DFT results

DFT-PBEsol gives the (100) facet of SnCuCa (P4/nmm, #129) (11.1-Å-thick slab) an average DOS within approximately ±0.2 eV of the Fermi level of 0.392 states/eV per atom.
DFT-PBEsol gives a (001)-oriented film of CuZrHfSi₄ (with a thickness of about 7 Å, orientation given in the ordered crystal's own axes) an average DOS within approximately ±0.2 eV of the Fermi level of 0.448 states/eV per atom.
DFT-PBEsol predicts that the (001) facet of AgY₂Se (Cmcm, #63) (6.2-Å-thick slab) has an average DOS within approximately ±0.2 eV of the Fermi level of 0.847 states/eV per atom.
DFT-HSE06 predicts that YbAgBi (P63mc) has an average DOS within approximately ±0.2 eV of the Fermi level of 0.038 states/eV per atom.